DFT results

At the rev-vdW-DF2 level, monoclinic ordered W0.5Mo0.5O3 [Pm] (+2.25% shear, axes [100] and [010]) shows a strain energy of 1.461 meV/atom and a τ_shear of 1.634 GPa.
At the PBEsol level, B2 PdCa shows a near-Fermi-level density of states (DOS, window half-width ≈ 0.2 eV) of 0.393 states/eV per atom and a temperature of fusion (T_fus) of 1012 K.